According to HSE06+D3(BJ), a two-dimensional crystal of monoclinic Mo2SeTe3 (space group Pm) (2 layers) has a computed band gap of 0.00 eV. At the DFT (PBEsol) level, the (110) surface of ZrNi5Al4 (space group P4/mmm) (4.1 Å film) (remark: doubtful) shows a density of states within about 0.2 eV of the Fermi level of 0.646 states/eV per atom.